DFT results

r2SCANh predicts that CaSr<sub>3</sub>Sb<sub>2</sub>O<sub>9</sub> in P-3m1 has a theoretical least direct gap of 3.44 eV, a theoretical band gap with spin-orbit coupling of 3.22 eV, a density of 5.59 g/cm³ and an energy above competing phases of 42 meV/atom.
HSE06 gives ScKCs<sub>2</sub>Cl<sub>6</sub> in R3 a theoretical least direct gap of 5.83 eV.
r2SCAN+U gives RuFeSr<sub>2</sub>O<sub>6</sub> in R-3 a theoretical least direct gap of 1.19 eV.
r2SCAN+rVV10 predicts that elpasolite Cs2NaScF6 in Fm-3m has a theoretical least direct gap of 7.70 eV.
r2SCANh gives K2AgF6 in C2/m a theoretical least direct gap of 1.67 eV and a density of 3.75 g/cm³.
r2SCAN gives SnAuF<sub>8</sub> in C2/c a theoretical least direct gap of 1.20 eV.
PBEsol gives Pb<sub>2</sub>AgTlF<sub>6</sub> in P-3m1 a theoretical least direct gap of 1.91 eV.
HSE06 predicts that cubic potassium hexabromostannate(IV) has a theoretical least direct gap of 1.98 eV.